Calculated properties

compound  space group  functional  m<sub>e</sub>* [m₀]
cubic KRbCd<sub>2</sub>F<sub>6</sub>  Fm-3m  rSCAN  0.46